DFT results

ωB97M-V/SMD//B3LYP-D4 predicts that the aqueous process yielding P(O)(OH)₂(OAlCl₂(H₂O)) + AsH₃ from H₃PO₄ + AlCl₂(AsH₂)(H₂O) (purely implicit solvation in pure water, undissociated molecules at 1 M) (remark: checked against only a few measurements) has a Gibbs free energy change for the reaction at 25 °C of -111.1 kJ mol⁻¹ and an electronic reaction energy of -115.8 kJ mol⁻¹.

PBE0-D3(BJ)/SMD//B3LYP-D4 gives the aqueous reaction HCl + GeF2(OH)(OSiH3) → SiH3(OH) + GeF2Cl(OH) (undissociated molecules at 1 mol/L in pure water, no explicit solvent) (remark: checked against only a few measurements) a Gibbs free energy change for the reaction at 25 °C of -26.3 kJ mol⁻¹.